When ruthenium germanide (RuGe) in F-43m, cubic is calculated with PET-OMat-S (machine-learned potential), the relative energy vs. the P213 polymorph is 797.2 meV per atom.